Simulation summary

* K2Li2OI2 in I4/mmm: SevenNet-0 (machine-learned potential) formation enthalpy -1.38 eV/atom
* Pd3PtGe2Si2 in Pm: MACE-MPA-0 (machine-learned potential) volume 15.7 Å³ per atom
* NaCu7O4 in C2/m, shear strain of +4.5% between the [010] and [001] directions: DFT (PBE) calculated electronic band gap 0.77 eV
* MgFe2O4 in I41/amd, +2.4% biaxial strain in the (100) plane: LDA+U magnetic moment per atom 0.00 μ_B/atom; vs measured: unstrained MgFe2O4 (spinel, Fd-3m): saturation moment per atom 0.157 μB
* RbLiTa2O6 in P4/mmm: DFT (PBEsol) CBM effective mass 0.39 m_e
* Cd2SnGeO6 in R3, biaxially strained by +1.6% in the (0001) plane: MACE-MPA-0 (machine-learned potential) volume 12.9 Å³ per atom
* cubic ScPb2TaO6 in Fm-3m: SCAN (remark: doubtful: it includes the strain energy of another functional's geometry) total-energy difference E − E_P4/mmm -24.08 meV atom⁻¹
* YSc6AlN8 in C2/m, +1.6% uniaxial strain along [001]: DFT (PBE) unit-cell parameter a 10.11 Å, b lattice parameter 4.550 Å, unit-cell parameter c 9.123 Å, crystallographic density Dx 4.409 g/cm^3, average nearest-neighbour interatomic distance 2.202 Å, smallest first-neighbour distance of scandium 2.194 Å
* Ta2SbAsO10 in Pm, P = 10 GPa: DFT (r2SCAN) volume 12.5 Å³ per atom
* Al2Sn2O7 in C2/m: DFT (PBEsol) (remark: doubtful: it relaxed to a cell whose proportions differ from the given one's by over 8%) hole conductivity effective mass (directional harmonic mean) 1.729 m_e
* Al3As2Sb in I-4m2, uniaxial strain ε = +1.5% along [001]: DFT (r2SCAN) unit-cell parameter a 4.116 Å, unit-cell parameter c 17.77 Å, crystallographic density Dx 3.889 g/cm^3, average nearest-neighbour interatomic distance 2.514 Å, smallest first-neighbour distance of antimony 2.629 Å, distance from Sb to its farthest first-shell neighbor 2.629 Å
* Pd2NiB3 in Cmcm: DFT (r2SCAN) calculated electronic band gap 0.00 eV